Computed values

Crystal	Symmetry	Functional	Result
KZnInBr<sub>4</sub>	P2<sub>1</sub>/m, No. 11	r2SCAN+rVV10	average K Bader charge 0.85 e; average Zn Bader charge 0.99 e; average In Bader charge 0.77 e; average Br Bader charge -0.65 e
MnB4	Pnnm	DFT (r2SCAN)	average Mn Bader charge 0.74 e; average B Bader charge -0.19 e
Cs4AuBr7	C2/m	r2SCAN+rVV10	average Cs Bader charge 0.85 e; average Au Bader charge 0.35 e; average Br Bader charge -0.53 e
In<sub>2</sub>Nb<sub>3</sub>Cl<sub>9</sub>	C2/m, No. 12	DFT (r2SCAN)	average In Bader charge 0.81 e; average Nb Bader charge 1.39 e; average Cl Bader charge -0.64 e
Nd3FeO6	Cmc21	r2SCAN+U	average Nd Bader charge 2.19 e; average Fe Bader charge 1.73 e; average O Bader charge -1.39 e
BaPd3Pt2	P6/mmm	DFT (r2SCAN)	average Ba Bader charge 1.34 e; average Pd Bader charge -0.14 e; average Pt Bader charge -0.46 e
Hf<sub>3</sub>Si	I4/mmm, No. 139	DFT (r2SCAN)	average Hf Bader charge 0.55 e; average Si Bader charge -1.66 e
Pd<sub>2</sub>As	Cmc2<sub>1</sub>, No. 36	DFT (r2SCAN)	average Pd Bader charge -0.06 e; average As Bader charge 0.12 e
Ni<sub>3</sub>Fe<sub>2</sub>Ti(PO<sub>4</sub>)<sub>6</sub>	R3, No. 146	r2SCAN+U	average Ni Bader charge 1.52 e; average Fe Bader charge 2.06 e; average Ti Bader charge 2.46 e; average P Bader charge 3.90 e; average O Bader charge -1.44 e
Ba<sub>2</sub>NAt	R-3m, No. 166	r2SCAN+rVV10	average Ba Bader charge 1.31 e; average N Bader charge -1.86 e; average At Bader charge -0.76 e
FrTcF<sub>6</sub>	R-3m, No. 166	DFT (r2SCAN)	average Fr Bader charge 0.99 e; average Tc Bader charge 2.72 e; average F Bader charge -0.62 e
Sr<sub>3</sub>AgPtO<sub>6</sub>	R-3c, No. 167	DFT (r2SCAN)	average Ag Bader charge 0.67 e; average Sr Bader charge 1.60 e; average Pt Bader charge 1.59 e; average O Bader charge -1.18 e
Ba6Zn2Ga	Fmmm	r2SCAN+rVV10	average Ba Bader charge 0.78 e; average Zn Bader charge -1.47 e; average Ga Bader charge -1.74 e
In<sub>6</sub>IrO<sub>12</sub>	R-3, No. 148	DFT (r2SCAN)	average In Bader charge 1.99 e; average Ir Bader charge 2.32 e; average O Bader charge -1.19 e
Rb<sub>6</sub>Be<sub>8</sub>O<sub>11</sub>	P-1, No. 2	DFT (r2SCAN)	average Rb Bader charge 0.84 e; average Be Bader charge 1.74 e; average O Bader charge -1.72 e
C<sub>4</sub>H<sub>8</sub>CaO<sub>10</sub>P<sub>2</sub>	P2/c, No. 13	r2SCAN+rVV10	average Ca Bader charge 1.68 e; average H Bader charge 0.39 e; average C Bader charge 0.50 e; average P Bader charge 3.67 e; average O Bader charge -1.41 e